Computed values

HSE06 predicts that the beta-VO5S(1 0 0) surface (Pnma) (top layer O (out of O3S), then O, V, O2S (out of O3S), O, O and O3S, from the bulk band edges) has an E_vac − E_CBM of 6.97 eV.